hexagonal tantalum nitride in P-62m, In dissolved, Δμi ≤ 0 and vacancy E_f ≥ 0 as the only bounds on the rich limits, no limits from other compounds by r²SCAN (remark: this method missed its lab check; may not be converged with the cell's size; this route is in doubt) -> activation energy for Ta-vacancy-mediated diffusion at equilibrium under Ta-rich conditions, referenced to the most stable site 7.35 eV, equilibrium activation energy for diffusion by the Ta vacancy mechanism, relative to its most stable site (N-rich limit) 4.65 eV
amorphous oxide with a metal composition of In:Ga:Zn = 2:1:2, Zn atom (bonded to 4 O; 3.76 Å from the defect) at an O vacancy (charge +2; the missing O was bonded to 2 In and 1 Ga; nearest metals Ga at 2.0 Å, In at 2.4 Å, In at 2.4 Å, Zn at 3.1 Å and Ga at 3.3 Å) by r²SCAN (remark: not checked against measurements; a learned potential made the glass; without the cell's charged background, about 0.2 eV higher per unit of positive charge; with the core hole its sign may differ) -> initial-state zinc 1s core-electron binding energy minus its mean value in the film without defects 0.28 eV, Zn 1s binding energy shift without final-state effects, relative to the same atom in the absence of the defect 0.01 eV
Si(100)-(2×1), with one H on each dimer atom, band of the skeletal bend at C bonded to two C and O (mixed with the rock of CH3 bonded to C; the 3rd highest in wavenumber of 4 such; 2 modes per cell) at the reacting site after the step Si-H* + Ir(acac)3 → Si-Ir(acac)2* + Hacac, 1.2 nm² cell by r2SCAN+rVV10 (remark: not checked against measurements; the product may have lower forms) -> IR intensity per cell with the field normal to the surface 0.3 km/mol
clean GaN(10-10), C atom (bonded to H, O and 2 C) of intact adsorbed iPrOH, coverage 1.01 × 10¹⁴ cm⁻² by r2SCAN+rVV10 (remark: at best metastable, as a reacted form is lower) -> bond distance R(C–H) 1.10 Å, bond distance R(C–O) 1.46 Å, carbon–carbon bond length 1.51 Å, height relative to the topmost heavy atom of the surface before adsorption 2.5 Å
the reaction N2H4* → 2 NH2* on Rh(111) precovered with 1.9 (EtCp) per nm², 1.57 nm² cell by harmonic transition-state theory on RPBE//rev-vdW-DF2 (remark: any barrier to entering the layer is left out) -> common logarithm of the reaction probability per surface collision from the gas phase at 300 °C, layer blocking not included -6.5
hexagonal Ta5N6 in P63/mcm, Ag substitutional on Ta, lowest-energy inequivalent site by r²SCAN -> partial charge on silver from Bader analysis 0.61 e, local magnetic moment on Ag 0 Bohr magnetons, defect relaxation volume 4.8 Å3, minimum Ag-N distance 2.27 Å, minimum Ag-Ta distance 2.84 Å
gallium phosphide, defect pair of the H interstitial and a N substitutional on P, charge 0, C3v symmetry, local vibrational mode: the 4th highest of 4 by r²SCAN -> fractional contribution of the defect's nitrogen atom to the kinetic energy of the mode 0.70, fractional contribution of the defect's hydrogen atom to the kinetic energy of the mode 0.05, angle between ⟨111⟩ and the displacement of the defect N atom 0 deg
NiAl3 in Pnma, cementite-type structure, axes c < a < b, in tension along [100], other stresses relaxed by r²SCAN -> d(Ni–Al) of the most stretched bond at tensile strain ε = 0% 2.465 Å, d(Ni–Al) of the most stretched bond at tensile strain ε = 1% 2.483 Å, d(Ni–Al) of the most stretched bond at tensile strain ε = 2.5% 2.514 Å, d(Ni–Al) of the most stretched bond at tensile strain ε = 5% 2.573 Å, d(Ni–Al) of the most stretched bond at tensile strain ε = 7.5% 2.645 Å, d(Ni–Al) of the most stretched bond at tensile strain ε = 10% 2.727 Å
α-cristobalite SiO2(101) surface with 4.9 single silanol groups per nm², C atom (in C4H11HfO2; bonded to 3 H and C; one of 2 alike) of the adsorbed product of the step O-Hf(OEt)3* → O-HfH(OEt)2* + MeCH=O (earlier: Hf(OEt)4 monomer binds at O-H and loses OEt as EtOH), coverage 0.61 × 10¹⁴ cm⁻² by PBEsol ΔSCF on r2SCAN+rVV10 geometries (remark: not checked against measurements; the product may have lower forms) -> core-level C 1s binding-energy shift (relative to C bonded to 3 H and C in gaseous Hf(OEt)4) -0.07 eV
amorphous oxide with a metal composition of In:Ga:Zn = 1:2:1, O atom (of a hydroxyl; neighbours Ga at 1.89 Å (which has 4 O), In at 2.23 Å (6 O); H at 0.975 Å; 0.98 Å from the defect) at interstitial H (charge +1; as a hydroxyl; nearest metals Ga at 2.5 Å, In at 2.7 Å, In at 3.0 Å, Zn at 3.0 Å and Ga at 3.1 Å) by r²SCAN (remark: such values missed their lab check; a learned potential made the glass; the sign means little, as η is near 1) -> ¹⁷O QCC (C_Q) -5.91 MHz, EFG asymmetry parameter η 0.98
reaction (EtCp)* → cyclo[C(CHCH3)CHCHCHCH]* + H* on Al-terminated NiAl(100) by harmonic transition-state theory on optB88-vdW//rev-vdW-DF2 (remark: the same calculation in rev-vdW-DF2 missed its lab check on barriers) -> log10 kf(200 °C) in s⁻¹ 6.4, log10 kf(300 °C) in s⁻¹ 7.5, log10 kf(400 °C) in s⁻¹ 8.4, log10(k_rev/s⁻¹) at 300 °C, per site at unit coverages 4.0
isolated Co adatom on Al(111) with 25% Ru in the top layer by transition-state theory on r2SCAN+rVV10 (remark: not checked against measurements; a lower site may have been missed; the adatom is metastable, as it's lower once it enters or rearranges the surface; functionals disagree on its spin; the added element's arrangement is assumed; the prefactor is assumed, and may be tenfold off) -> kex per path, adatom ↔ surface atom (T = 25 °C) 2.4e+11 s⁻¹
amorphous In-Ga-Zn oxide (In:Ga:Zn = 3:2:1), O atom (bonded to 2 In and 2 Ga; 3.69 Å from the defect) at interstitial H (charge -1; as H on metal; nearest metals In at 1.8 Å, In at 1.9 Å, Ga at 2.9 Å, Ga at 3.0 Å and Ga at 3.1 Å) by HSE06 on r2SCAN geometries (remark: such values missed their lab check; a learned potential made the glass; usually not the lowest form at this charge; includes a lasting rearrangement of the glass) -> ¹⁷O QCC (C_Q) -2.91 MHz
4H-silicon carbide, defect pair of a P substitutional on C and a Mg substitutional on Si, 4H polytype, charge +2, spin 3/2, on the quasi-cubic site of C and the quasi-cubic site of Si, about C3v symmetry, nucleus: C with 3 Si at 1.85 to 1.89 Å and 1 Mg at 2.09 Å, with the most spin, mean of 3 alike by r2SCAN on HSE06 geometries (remark: in a test radical the isotropic part was over 25% off the all-electron value) -> A_iso(¹³C) 28.3 MHz, axial component b of the carbon-13 hyperfine tensor (A∥ = a + 2b) 16.6 MHz
non-crystalline Ga-Zn oxide of metal composition Ga:Zn = 2:1, O atom (neighbours Ga at 1.81 Å (which has 4 O), Ga at 1.90 Å (3 O), Zn at 1.90 Å (4 O); 2.82 Å from the defect) at an O vacancy holding one H (charge -1; as H on metal; the missing O was bonded to 2 Ga and 1 Zn; nearest metals Ga at 1.6 Å, Zn at 1.8 Å, Ga at 3.1 Å, Zn at 3.4 Å and Ga at 3.5 Å) by r²SCAN (remark: not checked against measurements; a learned potential made the glass; metals trap two of the electrons; without the cell's charged background, about 0.2 eV higher per unit of positive charge; with the core hole its sign may differ) -> initial-state oxygen 1s core-electron binding energy minus its mean value in the film without defects -0.55 eV, O 1s binding energy shift without final-state effects, relative to the same atom in the absence of the defect -0.68 eV
β-Si3N4(0001) with 6.0 OH and 6.0 NH per nm², surface O atom (bonded to H and Si, and to Mg of the adsorbate; donating an H bond to N; level with the adsorbate-free surface's top heavy atom) beside intact adsorbed MgCp2, coverage 0.67 per nm² by PBEsol ΔSCF on r2SCAN+rVV10 geometries (remark: its lab check passed, but had no case like this; the surface is metastable, as it has a lower form) -> EB(O 1s) (adsorbate-free surface E_vac = 0, calibrated to one experimental line) 537.96 eV
α-AlF3 (11-20), ligand transfer F* + SiCl4 → Cl* + SiFCl3, which hands Cl to a top Al atom (originally bonded to 5 F), 1.39 nm^2 surface supercell by HSE06-D3(BJ)//r2SCAN+rVV10 (remark: r2SCAN+rVV10 missed its lab check on barriers) -> intrinsic activation energy (relative to the adsorbed reactant) 0.35 eV, TS energy relative to separated reactants -0.34 eV, energy barrier of the back reaction from the adsorbed products 0.43 eV
cubic RuTi in Pm-3m, Os substitutional on Ru by RPBE on r2SCAN geometries (remark: not checked against measurements) -> solution energy of Os relative to bulk Os and bulk Ru 0.10 eV
H-covered InN(0001) surface with (2×2) periodicity and N adatoms, reaction B(C2H5)3(g) + H* → B(C2H5)2* + C2H6(g) (exchange with a surface group; the molecule's C atom bonds to the surface group's H atom, and the rest of the molecule stays on the surface) at a surface N adatom, periodic surface cell, 1.30 nm² by RPBE//r2SCAN+rVV10 (remark: not checked against measurements) -> activation barrier from the adsorbed state 1.83 eV, transition state energy with respect to the isolated reactants 1.81 eV, reverse barrier height with respect to the products in their adsorbed state 2.41 eV
vacancy on the P site near the interface of HfO2 and In-terminated InP (001), 8.0 Å into the InP from interface 1, the upper cation-terminated (001) face of InP against HfO2, site bonded to 4 In by r²SCAN (remark: one site in one model; the same calculation in HSE06 missed its lab check) -> U_eff (q = -1) 0.83 eV
Ga3AlP4 in P-43m, interstitial W, an ordered alloy, in the growth that favours it most, with chemical potentials relative to the elements of 0 eV for W by r2SCAN with HSE06 band edges (remark: a lower state may be missing; the defect may not keep this charge in a larger cell; not checked against measurements) -> defect formation energy of the -1 charge state for EF at the valence band edge 7.35 eV
non-crystalline InGaZnO4 formed by cooling at 270 kelvin per picosecond, Zn atom (with a share of the trapped electrons; neighbours O at 1.91 and 1.93 Å; nearest metal In at 2.61 Å; 1.48 Å from the defect) at an O vacancy with one H 3.6 Å away (charge -1; as H on metal; the missing O was bonded to 2 In and 1 Ga; the metals nearest to the vacant site are Zn at 1.5 Å, In at 1.9 Å, Zn at 2.1 Å, Zn at 2.6 Å and Ga at 3.0 Å) by HSE06 on r2SCAN geometries (remark: such values missed their lab check; a learned potential made the glass; metals trap two of the electrons, and in HSE06 such forms are almost never as stable as charge +1; includes a lasting rearrangement of the glass) -> ⁶⁷Zn quadrupole coupling C_Q (eQV_zz/h) 44.3 MHz, EFG asymmetry parameter η 0.27
gas-phase dissociative electron attachment e⁻ + V(NtBu)Br3 → V(NtBu)Br2 + Br⁻ by ωB97M-V//ωB97X-D3(BJ) (remark: not checked against measurements; the double hybrid and the other functionals disagree) -> thermodynamic threshold energy at 0 K -0.69 eV
elementary step CH3CH2I* → CH2CH2I* + H* on CH2CHCH2-covered Ru(0001) with 2.9 preadsorbed CH2CHCH2 per nm², cell cross-section 1.02 nm^2 by rev-vdW-DF2 (remark: this method missed its lab check on clean surfaces' barriers) -> forward barrier Ea,fwd, referenced to the adsorbed reactant 0.93 eV
perovskite (SrZrO3)_8 containing 4 substitutional Sn at Zr positions, monodomain at 0 K and constant strain, one unstressed quasi-random configuration, SG P-1, pseudocubic lattice parameters a ≤ b ≤ c by LDA (remark: the same calculation in r2SCAN+rVV10 missed its lab check) -> lowest principal static dielectric constant 20.1, intermediate principal static dielectric constant 22.2, static dielectric constant κ along the highest-permittivity principal axis 23.4
trigonal Ni2Al3 in P-3m1, defect pair of a missing Al atom and the Ru interstitial, vacancy on the 1a Al site, in a hole beside the vacant site by r²SCAN (remark: not checked against measurements) -> formation energy relative to that of Ru on Al's site, at the 1a Al site -0.83 eV, formation energy relative to the most stable Ru site in the extreme Ni-rich limit, where a native defect has zero formation energy 2.38 eV, formation energy relative to the most stable Ru site in the extreme Al-rich limit, where a native defect has zero formation energy 3.15 eV, formation energy relative to the most stable Ru site, at the midpoint of the chemical potential range 2.71 eV
a Si vacancy near the interface of SiO2 on 4H-SiC(11-20), 0.7 Å into the 4H-SiC from interface 1, at a site bonded to 3 C + 1 O by HSE06 (remark: one site in one model; the defect moves or rebonds away from this site; its rebonding leaves an atom further out short of a bond) -> total spin magnetic moment (q = -1) 1 Bohr magnetons, shortest C–C internuclear distance across the vacancy with defect charge q = -1 1.51 Å, largest local magnetic moment by Hirshfeld analysis, on C, charge state -1 0.46 Bohr magnetons
RuH(PF3)2 on Al/Ru-terminated RuAl(110) by RPBE//rev-vdW-DF2 (remark: the same calculation in rev-vdW-DF2 missed its lab check; some starts fell apart, so it may be short-lived) -> formation energy ΔEf with respect to solid ruthenium and gaseous HF, PH3 and H2 -3.10 eV
zinc-blende SiGe in F-43m, defect pair of a missing Si atom and a P substitutional on Ge, ordered alloy, total magnetic moment 2 μB for q = -1 and 1 μB for q = -2 by r²SCAN (remark: the spin is unsure) -> total mass-weighted distortion ΔQ (-1/-2) 2.34 amu^½ Å, ΔR_max between charge states -1 and -2 0.12 Å
SiH3Cl on Si-precovered (15.6 nm⁻²), Si-terminated NiSi2(111), cell cross-section 1.15 nm^2 by optB88-vdW//rev-vdW-DF2 (remark: the same calculation in rev-vdW-DF2 missed its lab check on clean surfaces) -> E_ads (negative if bound) -0.32 eV, change in E_ads with respect to the pristine surface (positive = less strongly bound) 0.04 eV
wurtzite beryllium oxide, Ag interstitial by HSE06 (remark: a lower state may be missing; the carriers may be the host's own; a charge may not be stable; a further charge may be stable; this method missed its lab check) -> highest stable charge q 3 e
bare MgO(100), B atom (in B2H6; bonded to 3 H, and to O and 2 Mg of the surface) of reacted B2H6 (rearranged), coverage 0.71 per nm² by r2SCAN+rVV10 (remark: other products may be lower) -> d_min(B–H) 1.23 Å, length of the longest boron–hydrogen bond 1.33 Å, B–O bond length to the surface 1.46 Å, B–Mg bond length to the surface 2.49 Å, height relative to the topmost heavy atom of the surface before adsorption 1.6 Å